{"compound": "bixbyite scandium sesquioxide", "system": "magnesium at the scandium position next to magnesium at the scandium position (MgSc–MgSc), charge 0, on the Sc site with 6 O at 2.08 to 2.16 Å and the Sc site with 6 O at 2.12 Å, atom: Mg with 6 O at 2.04 to 2.10 Å, part of the defect", "method": "r2SCAN ΔSCF", "remark": "such values missed their lab check, which had only other elements; the frozen core may make Mg's shifts 10 to 20% too large", "ΔEB(Mg 2p) relative to Mg_Sc (q = -1) [eV]": 0.21, "Mg 2p initial-state CLS vs. Mg_Sc (q = -1) [eV]": 0.23, "final-state contribution to the Mg 2p core-level shift relative to Mg on the Sc site in charge state -1 [eV]": -0.02}